First-principles data

formula  space group  case  theory  result
Ta  Im-3m  -  DFT (PBE)  D(EF) 1.303 states/eV per atom; ⟨vF⟩ 6.119 10⁵ m/s
CdAuSb  #129  at 4 GPa  TPSS  D(EF) 0.230 states/eV per atom